DFT results

- H3C-SiH3 bond activation by insertion of SiH2: CCSD(T) at the basis limit insertion barrier 48.15 kJ/mol, reaction energy -220.13 kJ/mol, singlet-triplet gap of the attacker 92.14 kJ/mol
- the insertion of Ga(SiH3) into H3Si-SiH3: CCSD(T) (PySCF, jul-cc-pV(D+d)Z) insertion barrier 80.18 kJ/mol, singlet-triplet gap of the attacker 150.44 kJ/mol
- H3C-SnH3 bond activation by insertion of B(OH): MP2 (PySCF) insertion barrier 95.39 kJ/mol, reaction energy -245.41 kJ/mol, singlet-triplet gap of the attacker 270.87 kJ/mol
- H3Si-GeH3 bond activation by insertion of Al(SH): CCSD(T) at the basis limit insertion barrier 91.33 kJ/mol, reaction energy -104.37 kJ/mol, singlet-triplet gap of the attacker 232.27 kJ/mol
- H3C-SnH3 bond activation by insertion of GeCl(NH2): ωB97M-V (PySCF, def2-TZVPD, basis: jun-cc-pV(T+d)Z) insertion barrier 142.49 kJ/mol, reaction energy -66.84 kJ/mol
- H3Si-SiH3 bond activation by insertion of Ga(CH3): r2SCAN (PySCF) insertion barrier 70.40 kJ/mol, reaction energy -91.52 kJ/mol, singlet-triplet gap of the attacker 198.83 kJ/mol
- H3Si-SiH2Cl bond activation by insertion of Al(CH3): ωB97M-V (Psi4, def2-TZVPD) insertion barrier 70.81 kJ/mol, reaction energy -102.52 kJ/mol, singlet-triplet gap of the attacker 223.58 kJ/mol
- H3C-SnH3 bond activation by insertion of SiF2: MP2 (PySCF, basis: jun-cc-pV(Q+d)Z) insertion barrier 104.62 kJ/mol, reaction energy -183.71 kJ/mol, singlet-triplet gap of the attacker 292.38 kJ/mol
- the insertion of Ga(SH) into H3Si-GeH3: MP2 (PySCF) insertion barrier 115.89 kJ/mol, reaction energy -64.08 kJ/mol
- H3C-SiH3 bond activation by insertion of CFCl: OrbMol (a learned potential, on PBE0 structures) insertion barrier 71.06 kJ/mol, reaction energy -248.92 kJ/mol, singlet-triplet gap of the attacker 155.44 kJ/mol
- the insertion of CHF into H3Ge-GeH3: OrbMol (a learned potential, on PBE0 structures) insertion barrier 13.46 kJ/mol, reaction energy -296.31 kJ/mol, singlet-triplet gap of the attacker 65.71 kJ/mol
- the insertion of AlCl into H3Si-SnH3: ωB97M-V (PySCF, basis: jun-cc-pV(Q+d)Z) insertion barrier 102.26 kJ/mol, reaction energy -61.36 kJ/mol, singlet-triplet gap of the attacker 318.81 kJ/mol
- H3Si-GeH3 bond activation by insertion of AlBr: r2SCAN (Psi4) insertion barrier 77.54 kJ/mol, singlet-triplet gap of the attacker 240.86 kJ/mol
- H3Si-SiH3 bond activation by insertion of AlCl: CCSD(T) at the basis limit insertion barrier 134.00 kJ/mol, reaction energy -65.06 kJ/mol, singlet-triplet gap of the attacker 290.86 kJ/mol